Compound & Space group & Case & Method & Remark & Result \\
\hline
CoSi₂(111) (bare, Si-Co-Si termination) & - & surface Si atom (bonded to 3 Co, and to O of the adsorbate; 0.1 Å above the adsorbate-free surface's top heavy atom) beside intact adsorbed HCHO, surface coverage 0.91 nm⁻² & r2SCAN on r2SCAN+rVV10 geometries & - & Bader charge of Si (ground state) 1.09 e; Bader charge of Si (with the core hole, counting its charge) 0.37 e \\
amorphous In-Ga-Zn oxide (In:Ga:Zn = 1:1:2) & - & O atom (neighbours Zn at 1.88 Å (which has 3 O), Zn at 2.02 Å (4 O), In at 2.18 Å (5 O), Zn at 2.19 Å (4 O); 2.6 Å from the defect) at an O vacancy (charge +1; the missing O was bonded to 2 In and 2 Zn; nearest metals In at 2.0 Å, Zn at 2.0 Å, In at 2.5 Å, Zn at 2.6 Å and Zn at 3.5 Å) & HSE06 on r2SCAN geometries & not checked against measurements; a learned potential made the glass; this form is never the stable one in HSE06 & isotropic ¹⁷O hyperfine coupling -23.2 MHz; principal ¹⁷O hyperfine value (smallest in size) -15.8 MHz; principal ¹⁷O hyperfine value (middle in size) -16.0 MHz; principal ¹⁷O hyperfine value (largest in size) -37.8 MHz \\
bare Mo(110) & - & C atom (in C2H6Ga; bonded to 3 H and Ga) of the adsorbed product of the step GaMe3 → GaMe2* + Me*, coverage 0.89 per nm² & PBEsol ΔSCF on r2SCAN+rVV10 geometries & not checked against measurements; the product may have lower forms & core-level C 1s binding-energy shift (relative to C bonded to 3 H and Ga in gaseous GaMe3, after adding the adsorbate-free surface's work function) -1.41 eV \\
free pair of neutral chromium and lead atoms & - & lowest-energy state found, separate α and β spatial orbitals & scalar-relativistic LDA & unlike r2SCAN's & net number of unpaired spins (1.2 Å apart) 0.00; net number of unpaired spins (1.3 Å apart) 2; net number of unpaired spins (1.4 Å apart) 2; net number of unpaired spins (1.5 Å apart) 2 \\
4-atom Au cluster on Ru(0001), with a full layer of H in fcc hollows & - & no chemical reaction with the support & r2SCAN+rVV10 & this method missed its lab check & energy of the heaped or upright form less the flat-lying form -0.44 eV \\
(Sc_Al, O_N) defect pair at the 180° domain wall parallel to (213̄0) in hexagonal wurtzite AlN & - & IDB* domain wall, kink-to-kink distance 2½ cells, step carried by the kinks already present, charge +1, two-site defect at (0.333, 0.667, 0) and (-0.333, 0.333, 0) of the nonpolar parent unit cell, planar defect density of 1 per 82 Å² of wall & r2SCAN+rVV10 & - & shortest bond of Sc (at its best place at the wall) 1.99 Å; Bader charge of Sc (at its best place at the wall) 1.91 e; shortest bond of O (at its best place at the wall) 1.87 Å; Bader charge of O (at its best place at the wall) -1.72 e; shortest bond of Sc (in its preferred domain) 2.01 Å; Bader charge of Sc (in its preferred domain) 1.90 e \\
Au on Ta's site in amorphous Ru37Ta37N26 & - & mean over sites & r2SCAN & not checked against measurements; a learned potential made the glass; only 1 site gave a value; sites were chosen for an easy hop of the host's atom & binding energy to a neighbouring Ta vacancy (positive if they attract) -0.35 eV; barrier to hop into a neighbouring Ta vacancy 0.92 eV; activation energy of the vacancy hop relative to Ta's own (barrier difference less binding) -0.20 eV \\
gaseous RuMe2 & - & name: dimethylruthenium & ωB97M-V//ωB97X-D3(BJ) & not checked against measurements & vertical ionization energy 7.49 eV; adiabatic ionization energy 7.39 eV; vertical electron affinity 0.59 eV \\
gas-phase ion-pair formation e⁻ + Zr(MeCp)2Me → Zr(MeCp)Me⁺ + MeCp⁻ + e⁻ & - & - & B2GP-PLYP-D3(BJ)//ωB97X-D3(BJ) & not checked against measurements & thermochemical threshold energy at 0 K 8.87 eV \\
amorphous In-Zn oxide (In:Zn = 1:1) & - & O atom (bonded to 3 In and 1 Zn at 2.09 to 2.34 Å), defect-free, quenched sample 4 & LAK on r2SCAN geometries & such values missed their lab check; a learned potential made the glass & quadrupole coupling C_Q of ¹⁷O 3.17 MHz \\
H₂O₂ on an a-Al₂O₃ surface with an OH density of 7.2 nm⁻² & - & non-dissociative adsorption, θ = 0.90 nm⁻² & r2SCAN+rVV10 & one small patch, and a learned potential made the glass; the surface is metastable, as it has a lower form & net Bader charge on the adsorbate -0.08 e; vacuum level shift on adsorption -0.13 eV \\
SiH₂N(CH₃)₂* on Si-terminated t-WSi₂(112) & - & - & r2SCAN+rVV10//rev-vdW-DF2 & the same calculation in rev-vdW-DF2 missed its lab check & formation energy (against CH4(g), NH3(g), SiH4(g) and H2(g)) -0.09 eV \\
decomposition of adsorbed Mo(HF)(NH)F₃ to adsorbed Mo(NH)F₃ and HF over the Mo/N-terminated (001) surface of β-Mo₂N & - & - & rev-vdW-DF2 & - & Mo-F distance in the transition state (breaking bond) 3.25 Å; magnitude of the transition state's imaginary frequency (rigid slab) 33 cm-1; net Bader charge on the adsorbate in the transition state -1.38 e; zero-point correction to the forward barrier 0.00 eV \\
2H-aluminum nitride & - & C interstitial (Cᵢ), charge 0, Cs symmetry, local vibrational mode: the only one, mainly a stretch of N-C & r2SCAN & the ground state's spin is unsure & harmonic wavenumber 1535 cm-1; harmonic wavenumber (¹³C in place of ¹²C at the defect's C) 1506 cm-1; harmonic wavenumber (¹⁵N in place of ¹⁴N at an N 1.31 Å from the defect's C) 1509 cm-1 \\
amorphous InGaZnO_x (In/Ga/Zn molar ratio 2/1/1) & - & O atom (neighbours Ga at 1.89 Å (which has 4 O), In at 2.11 Å (6 O), Zn at 2.14 Å (4 O), In at 2.25 Å (6 O); 3.95 Å from the defect) at an O vacancy (charge +2; the missing O was bonded to 2 In, 1 Ga and 1 Zn; nearest metals Zn at 2.2 Å, Ga at 2.4 Å, In at 2.4 Å, In at 2.6 Å and Zn at 3.5 Å) & LAK on r2SCAN geometries & such values missed their lab check; a learned potential made the glass & quadrupole coupling C_Q of ¹⁷O -2.52 MHz; field-gradient asymmetry η 0.61 \\
near-interface O vacancy in Al₂O₃/GaN(0001) & - & interface 1, GaN (0001) (Ga face)/amorphous Al₂O₃, d = 4.8 Å into the Al₂O₃, site bonded to 3 Al atoms & TASK & one site in one model; shallow levels aren't counted; a lower structure may be missing & stable charge with the Fermi level at the VBM of GaN 2 e; stable charge with the Fermi level at the CBM of GaN 0.00 e \\
gaseous MnMe(CO)2 & - & name: dicarbonyl(methyl)manganese & ωB97M-V//ωB97X-D3(BJ) & the triplet is spin-contaminated, so the true gap may differ much & electronic energy of the triplet relative to the quintet 0.57 eV \\
rutile TiO2 with 2 In for Ti and 1 O vacancy in 8 formula units & - & lowest arrangement found, stress-free, space group Imm2, the ideal rutile cell's axes a ≤ b, single domain at 0 K and fixed strain & LDA & the same calculation in r2SCAN+rVV10 missed its lab check; undoped rutile TiO2 comes out much too soft & permittivity between fields of ±1 MV/cm (along b) 34.2; polarization induced by 1 MV/cm (along b, in the stiffer sense) 2.91 μC/cm²; energy density stored at 1 MV/cm (along b, in the stiffer sense) 1.44 J/cm³; polarization induced by 1 MV/cm (along b, in the softer sense) 2.96 μC/cm²; energy density stored at 1 MV/cm (along b, in the softer sense) 1.47 J/cm³ \\
boron carbide & Cm & Co interstitial (Coᵢ) & r2SCAN & a lower state may be missing & unpaired electrons (charge +2) 3; unpaired electrons (charge +1) 2; unpaired electrons (charge 0) 1; unpaired electrons (charge -1) 0.0; local moment on the Co atom (charge +2, in its PAW sphere) 1.96 μB; local moment on the Co atom (charge +1, in its PAW sphere) 1.38 μB \\
C15 Al₂La & - & at the r2SCAN equilibrium geometry & LAK & - & ballistic conductance per area (across the (001) plane) 0.447 ×10¹⁵ S/m²; ballistic conductance per area (across the (110) plane) 0.442 ×10¹⁵ S/m²; ballistic conductance per area (across the (111) plane) 0.447 ×10¹⁵ S/m² \\
amorphous InGaZnO₄ with a low mass density of 4.75 g cm⁻³ & - & O atom (bonded to 1 In, 1 Ga and 1 Zn; 3.74 Å from the defect) at an O vacancy (charge +2; the missing O was bonded to 1 In, 1 Ga and 1 Zn; nearest metals Zn at 1.7 Å, In at 2.3 Å, Ga at 2.3 Å, Ga at 3.3 Å and Zn at 3.5 Å) & r2SCAN & such values missed their lab check; a learned potential made the glass & quadrupole coupling C_Q of ¹⁷O 4.67 MHz; field-gradient asymmetry η 0.52 \\
Si(OEt)4 adsorbed on Si0.5Ge0.5(100)-(2×1), with one H on each dimer atom & - & non-dissociative adsorption, θ = 0.82 nm⁻² & HSE06-D3//r2SCAN+rVV10 & not checked against measurements; one random arrangement of the alloy & adsorption energy (negative if bound) -0.71 eV \\
zircon-type hafnium silicate & - & N at the O position (N(O)), charge +3, spin 1, about C1 symmetry, nucleus: Si with 4 O at 1.58 to 1.77 Å, 2.4 Å from the atom with the most spin & r2SCAN on HSE06 geometries & this charge is never the stable one; a lower, rearranged state exists & net spin on the atom (in its Voronoi cell) 0.019 electrons \\
D022 VNi₃ & I4/mmm & J ⟂ [100] within the (001) surface plane, single crystal, Fuchs-Sondheimer-type diffuse surfaces with p = 0 & r2SCAN + a Boltzmann size-effect model & not checked against measurements; its bulk resistivity comes from a calculation that missed its lab check & thin-film resistivity at 295 K (5 nm thick) 25.7 μΩ cm; thin-film resistivity at 295 K (10 nm thick) 20.1 μΩ cm; thin-film resistivity at 295 K (20 nm thick) 16.9 μΩ cm \\